Computed values

Within GGA-PBE, Sn2FeH6 (space group Fm-3m) (remark: doubtful: the cell is unstable against strain in DFT) is found to have a second-order elastic constant C11 of 77.64 GPa, a second-order elastic constant C12 of 16.68 GPa and a second-order elastic constant C44 of -10.18 GPa.

Within GGA-PBEsol, LaScO3 (space group P3m1) (remark: doubtful: the cell is unstable against strain in DFT) is found to have a second-order elastic constant C11 of 199.4 GPa, a second-order elastic constant C12 of 156.6 GPa, a second-order elastic constant C13 of 82.96 GPa, a second-order elastic constant C33 of 142.2 GPa and a second-order elastic constant C44 of 66.83 GPa.

Within CHGNet 0.3.0 (machine-learned potential), Fe (iron) (space group Fm-3m) is found to have a second-order elastic constant C11 of 31.08 GPa, a second-order elastic constant C12 of 52.60 GPa and a second-order elastic constant C44 of 67.38 GPa.

Within MACE-MPA-0 (machine-learned potential), PbMgSeTe (space group P3m1) is found to have a second-order elastic constant C11 of 46.86 GPa, a second-order elastic constant C12 of 22.57 GPa, a second-order elastic constant C13 of 11.16 GPa, a second-order elastic constant C33 of 31.43 GPa and a second-order elastic constant C44 of -0.31 GPa.

Within GGA-PBEsol, CsScCl4 (space group R-3m) is found to have a second-order elastic constant C11 of 33.16 GPa, a second-order elastic constant C12 of 36.54 GPa, a second-order elastic constant C13 of 21.43 GPa, a second-order elastic constant C33 of 39.70 GPa and a second-order elastic constant C44 of 18.22 GPa.

Within GGA-PBEsol, Ca2AuN (space group Fm-3m) (remark: doubtful: the cell is unstable against strain in DFT) is found to have a second-order elastic constant C11 of 168.9 GPa, a second-order elastic constant C12 of 21.28 GPa and a second-order elastic constant C44 of -24.15 GPa.

Nb6InSn (space group Pm-3) was studied in PET-OMat-S (machine-learned potential), where its second-order elastic constant C11 equals 151.1 GPa, its second-order elastic constant C12 equals 135.8 GPa and its second-order elastic constant C44 equals -0.55 GPa.

YGa2Al3N6 (space group P3m1) was studied in GGA-PBE (remark: doubtful: the cell is unstable against strain in DFT), where its second-order elastic constant C11 equals 289.7 GPa, its second-order elastic constant C12 equals 97.68 GPa, its second-order elastic constant C13 equals 87.58 GPa, its second-order elastic constant C33 equals 326.9 GPa and its second-order elastic constant C44 equals -59.76 GPa.

Ta3GeS4O (space group P-6m2) was studied in PET-OMat-S (machine-learned potential), where its second-order elastic constant C11 equals 79.01 GPa, its second-order elastic constant C12 equals 91.72 GPa, its second-order elastic constant C13 equals 44.95 GPa, its second-order elastic constant C33 equals 208.1 GPa and its second-order elastic constant C44 equals 42.04 GPa.

Within PET-OMAD-S (machine-learned potential), CdSbGaS4 (space group I-4) is found to have a second-order elastic constant C11 of 42.10 GPa, a second-order elastic constant C12 of 33.04 GPa, a second-order elastic constant C13 of 20.16 GPa, a second-order elastic constant C33 of 37.00 GPa and a second-order elastic constant C44 of -53.84 GPa.

Within PET-OMat-S (machine-learned potential), Ba2CrMnO6 (space group P-3m1) is found to have a second-order elastic constant C11 of 114.2 GPa, a second-order elastic constant C12 of 82.98 GPa, a second-order elastic constant C13 of 20.01 GPa, a second-order elastic constant C33 of 235.6 GPa and a second-order elastic constant C44 of -29.35 GPa.

Within SevenNet-0 (machine-learned potential), SnZn3O4 (space group P3m1) is found to have a second-order elastic constant C11 of 128.2 GPa, a second-order elastic constant C12 of 72.23 GPa, a second-order elastic constant C13 of 58.23 GPa, a second-order elastic constant C33 of 156.3 GPa and a second-order elastic constant C44 of -27.25 GPa.

Within MACE-MPA-0 (machine-learned potential), CdGeSeTe (space group R3m) is found to have a second-order elastic constant C11 of 36.27 GPa, a second-order elastic constant C12 of 21.91 GPa, a second-order elastic constant C13 of -0.86 GPa, a second-order elastic constant C33 of 24.52 GPa and a second-order elastic constant C44 of -20.32 GPa.

Lu2CH2 (space group I-4m2) was studied in PET-OMAD-S (machine-learned potential) (remark: doubtful: the cell is unstable against strain in DFT), where its second-order elastic constant C11 equals 70.41 GPa, its second-order elastic constant C12 equals 31.67 GPa, its second-order elastic constant C13 equals 41.94 GPa, its second-order elastic constant C33 equals 101.7 GPa and its second-order elastic constant C44 equals -5.72 GPa.

Within GGA-PBE, beta-titanium (remark: doubtful: the cell is unstable against strain in DFT) is found to have a second-order elastic constant C11 of 92.55 GPa, a second-order elastic constant C12 of 113.7 GPa and a second-order elastic constant C44 of 41.45 GPa.

Within PET-OMat-S (machine-learned potential), NiO (nickel(II) oxide) (space group P4_2/mmc) (lattice fixed to that of PdO) is found to have a second-order elastic constant C11 of 142.1 GPa, a second-order elastic constant C12 of -14.01 GPa, a second-order elastic constant C13 of -6.05 GPa, a second-order elastic constant C33 of 203.0 GPa and a second-order elastic constant C44 of 16.60 GPa.